a-HfO2 with F coverage of 6.7 nm⁻², surface Hf atom (bonded to 3 O and 4 F, and to N of the adsorbate; 2.7 Å below the adsorbate-free surface's top heavy atom) beside intact adsorbed N2, coverage 0.84 per nm²
functional: HSE06 ΔSCF on r²SCAN+rVV10 geometries
remark: its lab check passed, but had no case like this; one small patch, and a learned potential made the glass; the surface is metastable, as it has a lower form; its calibration, in a metal, may not carry over; less sure for a transition metal in a compound
core-level Hf 4f7/2 binding energy (from the vacuum level of the adsorbate-free surface, calibrated to one measured line): 22.87 eV